DFT results

With PBEsol on r²SCAN+rVV10 geometries, we obtain for a (111) superlattice of perovskite CaTiO3 and CaHfO3 (2 and 2 cation planes in turn, stress-free, space group Pc, pseudocubic axes a ≤ b ≤ c) (remark: not checked against measurements) an average a-axis dynamical effective charge of hafnium of 6.00 e, an average Born dynamical charge of Hf along b of 6.07 e, an avg. Hf Born effective charge (BEC, cc component) of 6.07 e, an average a-axis dynamical effective charge of oxygen of -2.86 e, an average Born dynamical charge of O along b of -2.89 e and an avg. O Born effective charge (BEC, cc component) of -2.89 e.